Task: estimate the r²SCAN result for the (100) surface of V5Ru2Fe (I4/mmm) (6.2 Å film).
Answer: workfunction 4.76 eV

Q: What does r²SCAN give for a slab cut parallel to the (100) plane of Ag1 Pd8 (t_film ≈ 8 Å, surface ∥ parent {110}_cubic, outermost Pd → Au)?
A: The workfunction is 5.12 eV.

Q: What does vdW-DF2 give for a slab cut parallel to the (001) plane of Sn1 Ta1 Ti1 (thickness ≈ 7 Å)?
A: The workfunction is 4.27 eV.

Q: What does optPBE-vdW give for the (101) surface of Hf4SnGe (P4/mcc) (4.2 Å film)?
A: The workfunction is 4.02 eV.